First-principles data

Within r²SCAN, MgTi₄N₅ (C2/m) is found to have a total magnetic moment per atom of 0.00 μB/atom.
Ni₇PtSi₈ (P1̄) was studied in r²SCAN, where its total magnetic moment per atom equals 0.00 μB/atom.
Within r2SCAN+U, β-tungsten oxide (W₁₀O₂₉) (remark: the magnetic order is undecided) is found to have a total magnetic moment per atom of 0.01 μB/atom.
Nd4O4Se3 (Amm2) was studied in HSE06+D3 (remark: 4f moments left out), where its total magnetic moment per atom equals 0.00 μB/atom.
Cu3PS4 (Pmn21) was studied in HSE06+D3, where its total magnetic moment per atom equals 0.00 μB/atom.
rock-salt YN was studied in HSE, where its total magnetic moment per atom equals 0.00 μB/atom.
Within r²SCAN, HfZr₃C₂ (P3̄m1) is found to have a total magnetic moment per atom of 0.00 μB/atom.
Within HSE, ZrNb₂O₇ (Pa3̄) is found to have a total magnetic moment per atom of 0.00 μB/atom.
Cu2ZnGeTe3S (Cm) was studied in r²SCAN, where its total magnetic moment per atom equals 0.00 μB/atom.
Within r2SCAN+U, AgNiF₅ (C2/c) is found to have a total magnetic moment per atom of 0.00 μB/atom.
Ca₄ReN₄ (P1̄) was studied in GGA-PBEsol, where its total magnetic moment per atom equals 0.00 μB/atom.
SnTe₅ (P2/m) was studied in r2SCAN+U+rVV10, where its total magnetic moment per atom equals 0.00 μB/atom.
Within r²SCAN, LiAu₄In (C2/m) is found to have a total magnetic moment per atom of 0.00 μB/atom.
Within r2SCAN+rVV10, MoP₂ (Cmc2₁) is found to have a total magnetic moment per atom of 0.00 μB/atom.
Fe₆RhSi (P4/mmm) was studied in r²SCAN, where its total magnetic moment per atom equals 2.12 μB/atom.
YIn7 (Fm-3m) was studied in r²SCAN, where its total magnetic moment per atom equals 0.00 μB/atom.
Within HSE, AlAsO₃ (Pnma) is found to have a total magnetic moment per atom of 0.00 μB/atom.
Within r2SCAN+U+rVV10, Nd₄Cu₂O₇ (C2/m) (remark: 4f moments left out) is found to have a total magnetic moment per atom of 0.00 μB/atom.
Within r²SCAN, Fe3GaAl (R-3m) is found to have a total magnetic moment per atom of 1.29 μB/atom.
Within r2SCAN+U, PbMn₂O₆ (P3̄1m) is found to have a total magnetic moment per atom of 0.00 μB/atom.
Within r²SCAN, TiMo2C2 (C2/c) is found to have a total magnetic moment per atom of 0.00 μB/atom.
Within r²SCAN, wurtzite CdS (P6₃mc) is found to have a total magnetic moment per atom of 0.00 μB/atom.
Within HSE, Zn₃Te₂Se (Cc) is found to have a total magnetic moment per atom of 0.00 μB/atom.
Within r²SCAN, aragonite (CaCO₃) is found to have a total magnetic moment per atom of 0.00 μB/atom.